DFT results

1. GeSb4S7 in P-3m1: r2SCAN+rVV10 calculated lowest direct bandgap 0.57 eV